Computed values

1. amorphous indium gallium zinc oxide with an atomic ratio of In:Ga:Zn = 1:4:1, O atom (bonded to 3 Ga; 2.55 Å from the defect) at interstitial H (charge -1; as H on metal; nearest metals Zn at 1.6 Å, Ga at 1.8 Å, Ga at 2.4 Å, Ga at 2.8 Å and Ga at 2.9 Å): r2SCAN (remark: such values missed their lab check; a learned potential made the glass; usually not the lowest form at this charge; includes a lasting rearrangement of the glass) nuclear quadrupole coupling constant C_Q of ¹⁷O 6.43 MHz, EFG asymmetry parameter η 0.30
2. aqueous-phase ligand exchange between [WO(OH)₃(H₂O)₂] and H₃PO₄ yielding [WO(H₂PO₄)(OH)₂(H₂O)₂] + H₂O, ligand, in any protonation state: phosphate: r2SCAN-D4/SMD//B3LYP-D4 with no outer waters (remark: not checked against measurements, and ωB97M-V/SMD's mean absolute error on binding constants is 9.3 log units) log10(K_eq) at T = 25 °C 6.9
3. the reaction HfBr4(g) + 4/3 Si3H8(g) → HfSi2(s) + 2 SiBr2(g) + 16/3 H2(g): rev-vdW-DF2 (remark: this method missed its lab check, putting depositions too far uphill) ΔE_el for the reaction 2.74 eV, reaction free energy at 200 °C with each gas at 1 bar -0.17 eV, reaction free energy at 300 °C with each gas at 1 bar -0.71 eV, reaction free energy at 400 °C with each gas at 1 bar -1.26 eV
4. diamond cubic Si [Fd3̄m], interstitial platinum (Ptᵢ), total magnetization (μB): 1 for q = +1, 0 for q = 0: DD-r2SCAN (remark: from an extrapolated curve; such barriers missed their lab check, and real ones can be far lower) height of the crossing point above the initial-state minimum in the configuration coordinate diagram, hole capture at q = 0 0.01 eV, Marcus hole-capture barrier, q = 0 0.01 eV
5. TaSi₂ [P6₂22], S at a vacancy trap on the Si sublattice, S coordinated by 5 Ta and 7 Si: r2SCAN (remark: rough, from a coarse k-mesh) relaxation volume 0.0 Å^3
6. reaction Sc(acac)3* → Sc(CH3C(O)CHC(CH2)O)(acac)2* + H* on Al/Sc-terminated Al3Sc(111) precovered with 6.9 H per nm², 2.03 nm² cell, acac: acetylacetonate: RPBE//rev-vdW-DF2 (remark: the search may have missed a lower arrangement of the layer; the reactant is unbound in this method, so this means little) E_a from the adsorbed reactant 1.49 eV
7. wurtzite GaN [P6₃mc], complex of substitutional scandium on the gallium site and substitutional calcium on the gallium site (Sc_Ga–Ca_Ga), charge 0, spin 1/2, about C1 symmetry, nucleus: Ga with 4 N at 1.92 to 1.96 Å, 1.96 Å from the atom with the most spin, the lower in isotropic coupling's size of 2 such: HSE06 (remark: the isotropic part lacks core polarization) smallest-magnitude principal value of the ⁶⁹Ga hyperfine tensor -92.8 MHz, ⁶⁹Ga principal hyperfine coupling constant (second largest in magnitude) -95.6 MHz, ⁶⁹Ga A-tensor eigenvalue of largest magnitude -97.7 MHz
8. chlorinated monoclinic HfO2(-111), with 9.2 Cl per nm², reaction Hf* + dmpe(g) → Hf(dmpe)* (dmpe = 1,2-bis(dimethylphosphino)ethane) at a top Hf atom (originally bonded to 4 O and 3 Cl), 1.31 nm² cell: r2SCAN+rVV10 (remark: not checked against measurements; includes the strain of a crowded layer; may include a rearrangement of the surface) reaction energy for uptake of the ligand -2.21 eV
9. a bilayer of SnSSe (Se-Sn-S from the bottom) on SnS2 in AbC AcB stacking, sites lettered from the bottom, anions in capitals, strained to a common lattice: r2SCAN+rVV10 (remark: not checked against measurements) theoretical E_gap 1.0 eV
10. N2H4 adsorbed on Mo(321) precovered with 3.6 N(CH3)2 per nm², 1.11 nm² cell: optB88-vdW//rev-vdW-DF2 (remark: the same calculation in rev-vdW-DF2 missed its lab check on clean surfaces) E_ads (negative if bound) -1.18 eV, change in adsorption energy relative to the clean surface (positive = weaker binding) 0.67 eV
11. PtAl₂ [Fm3̄m], unsupported (100) film with a thickness of 1.08 nm, made, atomic layers: 7, termination: Al on both faces: r2SCAN (remark: not checked against measurements) E − E_bulk per atom (0 K, μ of excess atoms set to that of metallic Al) 0.281 eV per atom, excess energy per unit nominal surface area at 0 K with metallic aluminum as the reference for surplus atoms 1.42 J/m^2
12. reactant complex of the gas-phase ligand exchange Cu(P(CH3)3)Cp + AlCl3 → Cu(P(CH3)3)Cl + AlCpCl2, spin singlet: PW6B95-D3(BJ)//ωB97X-D3(BJ) (remark: not checked against measurements) relative enthalpy ΔH at 298 K (isolated reactants taken as zero) -109.3 kJ mol⁻¹
13. amorphous indium zinc oxide with an atomic In:Zn ratio of 5:1, In atom (bonded to 6 O at 2.10 to 2.44 Å), defect-free, melt-quenched sample 4: HSE06 on r2SCAN geometries (remark: such values missed their lab check, which had only other elements; a learned potential made the glass) ¹¹⁵In quadrupolar coupling constant C_Q 200 MHz
14. Rh(CH₂CHCH₂)(CO)₂* → Rh(CO)₂* + CH₂CHCH₂* over RhSi(011) in the MnP structure type (b < a < c), Si-terminated, carrying 12.6 Si/nm², in-plane cell area 1.58 nm²: harmonic transition-state theory on optB88-vdW//rev-vdW-DF2 (remark: the same calculation in rev-vdW-DF2 missed its lab check on clean surfaces' barriers; the search may have missed a lower arrangement of the layer; may be too fast, as any rise to the separated fragments isn't counted) log10 of the reactive sticking coefficient at 300 °C 0.0
15. amorphous indium gallium zinc oxide with an atomic ratio of In:Ga:Zn = 10:1:1, O atom (of a hydroxyl; neighbours In at 2.25 Å (which has 6 O), In at 2.27 Å (6 O), In at 2.28 Å (6 O); H at 0.983 Å; 0.98 Å from the defect) at interstitial H (charge +1; as a hydroxyl; nearest metals In at 2.8 Å, In at 2.9 Å, In at 2.9 Å, In at 3.0 Å and In at 3.0 Å): r2SCAN (remark: such values missed their lab check; a learned potential made the glass; includes a lasting rearrangement of the glass) nuclear quadrupole coupling constant C_Q of ¹⁷O -5.28 MHz, EFG asymmetry parameter η 0.14
16. amorphous In-Ga-Zn oxide (In:Ga:Zn = 2:1:3), Zn atom (bonded to 4 O at 1.93 to 2.10 Å), defect-free, quenched sample 3: r2SCAN (remark: such values missed their lab check; a learned potential made the glass) C_Q(⁶⁷Zn) 18.2 MHz, EFG asymmetry parameter η 0.10
17. free-standing puckered SnS ML with Si at one Sn site: r2SCAN+rVV10 (remark: the same atoms are lower as another defect; one charge is never the lowest in HSE06 (negative U); an unsure charge correction; such values missed their lab check) (−2/−1) level relative to the valence band maximum 2.03 eV, (−2/−1) level's depth below the conduction band minimum -0.16 eV, defect level ε(-1/-2) with respect to the vacuum level -2.93 eV
18. F-43m AlSb host with zinc incorporated at 3.12% of the aluminum lattice positions (5.4×10²⁰ cm⁻³), periodically repeated neutral impurity, at the pure host's r2SCAN+rVV10 lattice constants, SOC not included: r2SCAN (remark: the same calculation in HSE06 missed its lab check) optical effective mass m*_opt (undoped host, rigid bands, same hole concentration) 0.417 m0, rigid-band unscreened plasma energy of the pristine host at equal hole density 1.33 eV
19. short-circuited TiN(111)/Hf₀.₅Zr₀.₅O₂(001)/TiN(111) capacitor with a polar Pca2_1 film and Ti-terminated electrodes, 8 cation planes thick, ordered alloy, rock-salt TiN strained to fit the film, abrupt single-domain model, polarization counted from cubic fluorite, with Ru in place of the metal of the electrode's first plane at its top interface, polarized toward the top interface, at the interface that the polarization points away from: r2SCAN+rVV10 (remark: not checked against measurements) area-normalised count of contacts from film oxygen to electrode titanium 22.7 per nm², minimum distance between O in the film and Ti in the electrode 2.06 Å, avg. contact length, film O to electrode Ti 2.15 Å, area-normalised count of contacts from film zirconium to electrode titanium 13.9 per nm², minimum distance between Zr in the film and Ti in the electrode 2.96 Å, avg. contact length, film Zr to electrode Ti 3.51 Å
20. hydroxylated α-cristobalite SiO₂(101) (single silanols, 4.9 OH/nm²), band of the Ge-O stretch of OH bonded to Ge (mixed with the motion of the slab's own bonds; the lower in wavenumber of 2 such; one mode per cell) at the reacting site after the step Ge-O-H* + Hf(NMe2)4 → Ge-O-Hf(NMe2)3* + HNMe2 (earlier: GeCl4 binds at O-H and loses Cl as HCl, then H2O replaces the grafted group's Cl with OH, releasing HCl (three times)), in-plane cell area of 1.6 nm²: r2SCAN+rVV10 (remark: not checked against measurements; the product may have lower forms; less sure, as it couples to atoms that were held) infrared band strength per cell for out-of-plane polarisation 1.1 km/mol
21. W(110)-(2×1)-O (θ = 1/2, 3-fold hollow sites), surface W atom (bonded to 2 O and 10 W, and to Cl of the adsorbate; 1.1 Å below the adsorbate-free surface's top heavy atom) beside reacted SiMe3Cl (split into C3H9Si (on O) and Cl (on W)), surface coverage 0.88 nm⁻²: RPBE ΔSCF on r2SCAN+rVV10 geometries (remark: its lab check passed, but had no case like this; other products may be lower) W 4f7/2 BE (vs. E_F, one-point calibration to experiment) 31.83 eV, W 4f7/2 binding energy shift relative to the substrate peak 0.43 eV
22. WN [Pm-3m], Nb on W's site, rich limits set by the pure elements or spontaneous vacancies, ignoring other compounds: PBEsol on r2SCAN geometries (remark: not checked against measurements) solution energy of Nb under W-rich conditions, relative to bulk Nb -0.79 eV, solution energy of Nb under N-rich conditions, relative to bulk Nb -1.88 eV
23. Ni(CH₃)Cl* fragmentation step giving NiCl* + CH₃* on an Ni(111) slab: r2SCAN+rVV10//rev-vdW-DF2 (remark: this method puts whole depositions too far uphill) reaction energy at infinite separation of the adsorbed species 0.05 eV
24. germanium diffusion in bulk face-centered cubic iridium: PBEsol (remark: the same calculation in r2SCAN missed its lab check) energy barrier for migration of the pair formed by Ge on an Ir site and an Ir vacancy 2.32 eV